Computed values

When Pb2ZrHfO6 (R3m) (-0.8% uniaxial strain along [0001]) is calculated with HSE06@PBE, the calculated smallest direct gap is 4.071 eV.
When LaGaSc2O6 (R3) is calculated with DFT-PBE (remark: doubtful), the hole effective mass (harmonic mean over directions) is 2.004 m₀.
We ran DFT (LDA) on SiSn (R-3m) and found that its V/N is 26 Å³/atom.
When an ultrathin sheet of MoSSe (+2% biaxial strain in its plane) is calculated with rSCAN (remark: doubtful), the E_vac − E_VBM is 5.4 eV.
When Sr2ZrSnO6 (I4/m) (-0.75% biaxial strain in the (001) plane) is calculated with PET-MAD-S 1.6 (machine-learned potential), the V/N is 13 Å³/atom.
When rock-salt magnesium monosulfide (Fm-3m) (-1.5% uniaxial strain along [001], other dimensions held) is calculated with SevenNet-l3i5 (machine-learned potential), the strain energy per atom is 1.632 meV per atom and the longitudinal stress in uniaxial tension (+) or compression (−) is -1.999 GPa.
We ran DFT-PBEsol on HFeSe2 (Pnnm) and found that its unit-cell parameter a is 5.201 Å, its unit-cell edge length b is 5.796 Å, its unit-cell parameter c is 3.614 Å, its ρ_calc is 6.548 g/cm³, its mean NN distance is 1.870 Å and its shortest Se–X distance (X in the first shell) is 1.705 Å.
We ran rigid-ion Morse (force field) on cubic barium metatitanate (Pm-3m) (started as Pmmm) and found that its ΔE (vs. P4mm phase) is 0.00 meV per atom.
When MgCd2HgTe4 (Pm) is calculated with PET-OMat-S (machine-learned potential), the bulk modulus B is 34 GPa.
We ran DFT-PBE on ScGaN2 (P3m1) (+3% biaxial strain in the (11-20) plane) and found that its calculated smallest direct gap is 1.824 eV.
We ran DFT-PBE on B19 TiPd (Pmma) and found that its lowest optical phonon frequency at Γ (imaginary shown as negative) is 75.15 1/cm.
We ran vdW-DF on Ge2As2Te5 (P3m1) (P3m1 order with 14% unlike pairs) (remark: doubtful: it includes the strain energy of another functional's geometry) and found that its E − E(P-3m1 order, 29% unlike pairs) is 1.988 meV per atom.